{"compound": "Cs2KLuF6", "space_group": "Fm-3m", "method": "HSE06, on the structure from r2SCAN, of the electrons alone, at long wavelengths", "HSE06 refractive index": 1.451, "HSE06 birefringence": 0.000}
{"compound": "alpha-GeTe", "space_group": "No. 160", "method": "HSE06, on the structure from r2SCAN+rVV10, of the electrons alone", "HSE06 refractive index": 5.645, "HSE06 birefringence": 0.646, "experimental value": "refractive index = 6"}
{"compound": "TlAuSe₂O₈", "space_group": "No. 12", "method": "HSE06, on the structure from r2SCAN+rVV10, of the electrons alone, at long wavelengths", "HSE06 refractive index": 1.945, "HSE06 birefringence": 0.322}
{"compound": "YLF (YLiF₄)", "method": "HSE06, on the structure from r2SCAN+rVV10, of the electrons alone, at long wavelengths", "HSE06 refractive index": 1.477, "HSE06 birefringence": 0.027, "experimental value": "refractive index = 1.46 (tetragonal, single crystal, average index)"}
{"compound": "ZrNBr", "space_group": "No. 119", "method": "HSE06, on the structure from r2SCAN+rVV10, of the electrons alone, at long wavelengths", "HSE06 refractive index": 2.220, "HSE06 birefringence": 0.359}
{"compound": "TaLiF₆", "space_group": "No. 148", "method": "HSE06, on the structure from r2SCAN, of the electrons alone, at long wavelengths", "HSE06 refractive index": 1.437, "HSE06 birefringence": 0.001}
{"compound": "ZnBe(SeCN)4", "space_group": "P21", "method": "HSE06, on the structure from r2SCAN, of the electrons alone, at long wavelengths", "HSE06 refractive index": 1.730, "HSE06 birefringence": 0.307}
{"compound": "NaBrCl₂", "space_group": "No. 166", "method": "HSE06, on the structure from r2SCAN, of the electrons alone, at long wavelengths", "HSE06 refractive index": 1.730, "HSE06 birefringence": 0.717}
{"compound": "TaNa₃O₄", "space_group": "No. 12", "method": "HSE06, on the structure from r2SCAN, of the electrons alone, at long wavelengths", "HSE06 refractive index": 1.606, "HSE06 birefringence": 0.063}
{"compound": "Na₂O₂", "space_group": "No. 189", "method": "HSE06, on the structure from r2SCAN+rVV10, of the electrons alone, at long wavelengths", "HSE06 refractive index": 1.513, "HSE06 birefringence": 0.177}